Calculated properties

Ca5Ag3 [I4/mcm, no. 140]; r²SCAN (remark: has imaginary modes; without LO-TO splitting); top optical phonon: 188 cm⁻¹
In2AlP3 [I-4m2, no. 119]; r²SCAN (remark: without LO-TO splitting); top optical phonon: 414 cm⁻¹
Sr2ScMoO6 [C2/m, no. 12]; r2SCAN+U (remark: has imaginary modes; without LO-TO splitting); top optical phonon: 818 cm⁻¹
ZnNi2F6 [P42/mnm, no. 136]; r2SCAN+U (remark: without LO-TO splitting); top optical phonon: 530 cm⁻¹
Ba3Y2O5F2 [I4/mmm, no. 139]; r²SCAN (remark: has imaginary modes; without LO-TO splitting); top optical phonon: 661 cm⁻¹
Cu2In2SeS3 [C2, no. 5]; r²SCAN (remark: without LO-TO splitting); top optical phonon: 310 cm⁻¹
K3AmF8 [I4/mmm]; r²SCAN (remark: has imaginary modes; without LO-TO splitting); top optical phonon: 488 cm⁻¹
Dy3FeGaS7 [P63, no. 173]; r²SCAN (remark: without LO-TO splitting); top optical phonon: 391 cm⁻¹
Ba4TiRu3O12 [R-3m]; r²SCAN (remark: has imaginary modes; without LO-TO splitting); top optical phonon: 748 cm⁻¹
ScAlCr2O6 [R3]; r2SCAN+U (remark: without LO-TO splitting); top optical phonon: 686 cm⁻¹
ordered ZnSe0.875S0.125 [F-43m, no. 216]; r²SCAN (remark: without LO-TO splitting); top optical phonon: 278 cm⁻¹
BiNiIrO6 [P42nm, no. 102]; r2SCAN+U (remark: without LO-TO splitting); top optical phonon: 719 cm⁻¹
Sr2InTiS5 [Cmc21, no. 36]; r²SCAN (remark: without LO-TO splitting); top optical phonon: 380 cm⁻¹
LaTiTaO6 [C2, no. 5]; r²SCAN (remark: without LO-TO splitting); top optical phonon: 770 cm⁻¹
Ga5As2PS3 [Pmm2]; r²SCAN (remark: without LO-TO splitting); top optical phonon: 416 cm⁻¹
La3BiO6 [R-3]; r²SCAN (remark: without LO-TO splitting); top optical phonon: 513 cm⁻¹
perovskite caesium cadmium fluoride; r²SCAN (remark: without LO-TO splitting); top optical phonon: 375 cm⁻¹
MgScO(BO3) [Pmc21]; r²SCAN (remark: without LO-TO splitting); top optical phonon: 1385 cm⁻¹
ordered InAs0.75P0.25 [Pmm2, no. 25]; r2SCAN+rVV10 (remark: without LO-TO splitting); top optical phonon: 312 cm⁻¹
LuRu3O9 [P21/m]; r²SCAN (remark: has imaginary modes; without LO-TO splitting); top optical phonon: 798 cm⁻¹
Bi2O2S (bismuth oxysulphide) [P-3m1, no. 164]; r²SCAN (remark: without LO-TO splitting); top optical phonon: 388 cm⁻¹
BaLaScO4 [I4mm, no. 107]; r²SCAN (remark: has imaginary modes; without LO-TO splitting); top optical phonon: 571 cm⁻¹
tetragonal tungsten bronze Ba3Nb5O15; r²SCAN (remark: has imaginary modes; without LO-TO splitting); top optical phonon: 809 cm⁻¹
SbO(SO4) [P-1, no. 2]; r²SCAN (remark: without LO-TO splitting); top optical phonon: 1164 cm⁻¹